Calculated properties

formula & space group & theory & result & experiment \\
\hline
MgTe & P42/mnm & r²SCAN+rVV10 & in-plane electron effective mass m*ab 0.22 m_0; electron effective mass along c 0.20 m_0 & - \\
SrMg₃Br₈ & R3̄m, no. 166 & r²SCAN+rVV10 & in-plane electron effective mass m*ab 0.31 m_0; electron effective mass along c 0.39 m_0 & - \\
Na₂CuAlAs₂ & Ibam, no. 72 & r2SCAN meta-GGA & electron effective mass along c 0.13 m_0; effective electron mass in the b direction 0.13 m_0; electron m* (∥ a) 0.18 m_0 & - \\
Li₄CuNBr₂ & Immm, no. 71 & r2SCAN meta-GGA & electron m* (∥ a) 0.26 m_0; effective electron mass in the b direction 0.58 m_0; electron effective mass along c 0.66 m_0 & - \\
Ge₅Si₁₁ & Cm, no. 8 & r2SCAN meta-GGA & effective electron mass in the b direction 0.31 m_0; electron mass 3° off the a-axis 0.32 m_0; me* at 3° from the ab-plane normal 0.36 m_0 & - \\
GdYAg₂Se₄ & Cmm2, no. 35 & r2SCAN meta-GGA & electron effective mass along c 0.37 m_0; electron m* (∥ a) 0.44 m_0; effective electron mass in the b direction 0.45 m_0 & - \\
bronze-phase TiO₂ & - & r2SCAN meta-GGA & effective electron mass in the b direction 1.1 m_0; effective electron mass at 36° to the c direction 3.3 m_0; electron mass in a direction 36° away from the perpendicular to the b–c plane 8.5 m_0 & TiO2 (anatase, I41/amd): electron mass = 1 m_e (single crystal) \\
ZnAu₂F₈ & P4/mcc, no. 124 & r2SCAN meta-GGA & in-plane electron effective mass m*ab 2.2 m_0; electron effective mass along c 0.82 m_0 & - \\